Simulation summary

formula; symmetry; case; theory; result
monoclinic ScIn5Y2N8; Pm; -; r2SCAN; volume 13 Å³/atom
lonsdaleite (C); P63/mmc; (10-10) surface, 4.3 Å film, hydrogen-capped; PBEsol; ionization energy 3.6 eV
SnSi7; P3m1; -; LDA; density of states within about 0.4 eV of the Fermi level 0.087 states/eV per atom
cubic Li3In; Fm-3m; (110)-oriented surface, 4.7 Å film; PBE; surface energy 0.6 J/m2
B20 PtAl; -; (001)-oriented surface, 7.4 Å film; PBE; work function 4.5 eV
Zn3SSeTe; P3m1; neutral Zn vacancy (next to 1 S and 3 Te), 24-atom cell; PBE; "mean outward shift of the defect site's first shell of neighbours -0.183 Å; largest shift of a host atom 0.228 Å"
trigonal MgCdZn2S4; P3m1; (11-20)-oriented surface, 9.8 Å film; HSE06@PBE; ionization energy 6.7 eV
HfTaC2; R-3m; (11-20) surface, 8.0 Å film; PBEsol; work function 3.8 eV